Computed values

Compound & System & Method & Remark & ⁷¹Ga NMR quadrupolar coupling parameter C_Q [MHz] & Asymmetry parameter of the nuclear quadrupole interaction \\
\hline
a-InGaZnO₄ obtained at a quenching rate of 3 K ps⁻¹ & Ga atom (with a share of the trapped electrons; neighbours O at 1.84, 1.89 and 1.90 Å; nearest metal In at 2.60 Å; 2.03 Å from the defect) at an O vacancy holding one H (charge -1; as H on metal; the missing O was bonded to 1 Ga and 3 Zn; nearest metals Zn at 2.0 Å, Ga at 2.0 Å, In at 2.1 Å, Zn at 2.8 Å and Ga at 2.9 Å) & r²SCAN & such values missed their lab check; a learned potential made the glass; metals trap two of the electrons, and in HSE06 such forms are almost never as stable as charge +1 & -15.5 & 0.41 \\